TiN (Fm-3m), (7 11 9) surface, unreconstructed, vicinal to N-ended (111), second lowest-energy edge termination in PBEsol at midway chemical potentials, whose least coordinated atom is N with 2 neighbours, stoichiometric by RPBE on rescaled PBEsol geometries (remark: not checked against measurements) → E_vac − EF 6.4 eV
adsorbed CH3 on the Al/Ni-terminated (110) surface of NiAl at a cyclopentadienyl precoverage of 3.7 nm⁻², in-plane cell area 1.64 nm² by r2SCAN+rVV10//rev-vdW-DF2 (remark: the same calculation in rev-vdW-DF2 missed its lab check on clean surfaces) → Ead (negative = bound) -1.57 eV
surface reaction HCOOH* → CHOH* + O* over Ru(0001) in the presence of 2.5 adsorbed acac groups per nm², 1.59 nm² cell, acac: acetylacetonate by harmonic transition-state theory on RPBE//rev-vdW-DF2 → log10 of the reverse rate constant in s⁻¹ at 300 °C, per site at unit coverages 1.2
(-111)-oriented monoclinic HfO2 after surface hydroxylation (2.3 × 10¹⁴ terminal and 2.3 × 10¹⁴ bridging OH groups/cm²), surface Hf atom (bonded to 6 O, and to N of the adsorbate; 1.8 Å below the adsorbate-free surface's top heavy atom; one of 2 alike) beside the adsorbed product of the step O-H* + Sn(NMe2)4 → O-Sn(NMe2)3* + HNMe2, 0.76 nm⁻² coverage by r2SCAN ΔSCF on r2SCAN+rVV10 geometries (remark: its lab check passed, but had no case like this; the product may have lower forms; less sure for a transition metal in a compound) → initial-state part of BE(Hf 4f7/2) − BE(substrate Hf 4f7/2) 0.07 eV
oxygen vacancy near the a-Y2O3/a-SiO2 interface, 3.7 Å from interface 1 in a-Y2O3, coordinated by 3 Y by HISS (remark: one site in one model; a lower structure may be missing; the same calculation in HSE06 missed its lab check) → +2/+1 CTL referenced to the VBM of amorphous Y2O3 4.21 eV
aqueous cleavage of the Si-As bond of SiH2(OH)-AsH2 (a cluster model of arsenic-doped silicon) by water (helped by H3PO4), 3 more waters included explicitly, 1 mol dm⁻³ etchant, proceeds directly with no adduct by PBE0-D3(BJ)/SMD//B3LYP-D4 (remark: this method missed its lab check) → Δ‡G at 25 °C (greatest increase from the reactants or any preceding local minimum) 69.0 kJ/mol, log10 of the Eyring rate constant per bond (s⁻¹) at 25 °C and 1 M etchant 0.7
BiSbTe3 (P2/m), Hf_Sb defect, chemically ordered alloy by HSE → nearest-neighbor Hf-Te distance (charge state +1) 2.91 Å, off-centre displacement of the Hf atom at charge +1 0.17 Å
an S vacancy near the interface of amorphous HfO2 on monolayer MoS2, 1.5 Å into the monolayer MoS2 from interface 1, at a site bonded to 3 Mo by r2SCAN+rVV10 (remark: one site in one model; shallow levels aren't counted; a nearby site is lower; a lower state of another sort isn't counted; a broken-symmetry spin state) → stable defect charge at EF = EV of 1L-MoS2 0.00 e, most stable charge state for EF at the CBM of single-layer MoS2 -1 e
Cl/Si0.5Ge0.5(100)-(2×1) with two Cl per dimer, one on each atom, C atom (in C2H6Al; bonded to 3 H and Al; one of 2 alike) of reacted AlMe3 (split into C2H6AlCl (with Cl from the slab, on Cl) and CH3 (on Si)), 0.82 nm⁻² coverage by r2SCAN on r2SCAN+rVV10 geometries (remark: one random arrangement of the alloy; other products may be lower) → ground-state partial charge on C from Bader analysis -0.72 e, atoms-in-molecules (AIM) charge on C with the core vacancy present and its charge counted -1.36 e, Bader electrons gained by the adsorbate upon core-hole creation (overestimates the charge transfer) 0.12, range of initial-state C 1s core-level shifts among like atoms (max − min) 0.08 eV
sphalerite-type AlN with Zn and Mo occupying 25% and 8.33% of the cation sublattice, respectively, zero pressure, one Al32Zn12Mo4N48 SQS by r²SCAN (remark: not checked against measurements) → unit-cell parameter a 4.457 Å
a-InGaZnO4 slab with a surface OH concentration of 6.9 per nm², reaction OH* + MeOH → OMe* + H2O (surface group's replacement), in-plane supercell area of 1.16 nm² by rev-vdW-DF2//r2SCAN+rVV10 (remark: not checked against measurements; one patch of a glass that a learned potential made; the barrier may be largely the molecule's release from another site) → reaction barrier with respect to the adsorbed initial state 0.66 eV, energy of the transition state with respect to the infinitely separated reactants -0.23 eV, transition-state energy relative to the adsorbed products 0.40 eV, effective activation barrier E_eff (maximum height of any state above any preceding state, desorption included) 0.96 eV
gaseous HfF4(AsH3), name: (arsine)tetrafluorohafnium by binary-encounter-Bethe (BEB) theory on G0W0 levels//ωB97X-D3(BJ) (remark: not checked against measurements) → total electron-impact ionization cross section at 100 eV 12.8 Å², total electron-impact ionization cross section at 200 eV 11.1 Å², total electron-impact ionization cross section at 500 eV 7.06 Å², total electron-impact ionization cross section at 1000 eV 4.42 Å²
m-ZrO2, Si_Zr–Cl_O, charge +1, on the O site with 3 Zr at 2.05 to 2.16 Å, atom: Cl with 1 Si at 2.32 Å, 2 Zr at 2.52 to 2.54 Å and 7 O at 2.71 to 2.96 Å, part of the defect by HSE06 ΔSCF on r2SCAN geometries (remark: such values missed their lab check, which had only other elements) → Cl 2p core-level binding energy shift relative to substitutional Cl on the O site in charge state +1 -0.31 eV
SnO2 (P42/mnm), rutile-type structure, in tension along [001], other stresses relaxed by r²SCAN → dilatation at 1% applied strain in tension 0.3 %, dilatation at 2.5% applied strain in tension 0.7 %, dilatation at 5% applied strain in tension 1.4 %, dilatation at 7.5% applied strain in tension 2.2 %, dilatation at 10% applied strain in tension 3.0 %, dilatation at 12.5% applied strain in tension 3.8 %
Q³ α-cristobalite SiO2(101) surface (4.9 SiOH nm⁻²), band of the Hf-O stretch of O bonded to Hf (one mode per cell) at the reacting site after the step O-HfCl3* + O → O-HfOCl2* + Cl (earlier: HfCl4 binds at O-H and loses Cl as HCl), in-plane cell area of 1.6 nm² by rev-vdW-DF2 (remark: the product may have lower forms) → avg. bond length (stretching bonds) 1.953 Å
gaseous Zn2(C17H32N3)2(Et)2 in the saturated vapor over solid Zn2(C17H32N3)2(Et)2 (C17H32N3 has SMILES CCN(CC)C(=NC1CCCCC1)[N-]C1CCCCC1), molecular crystal, space group P-1 by PBE0-D4//rev-vdW-DF2 (remark: the same calculation in rev-vdW-DF2 missed its lab check on differences between like compounds; melting and decomposition are ignored; this method overstates metal-organics' vapor pressures, on average over tenfold; a very soft mode may overstate the entropy and pressure) → vapour-phase mole fraction at the temperature where the vapour pressure reaches 1 Torr 0.019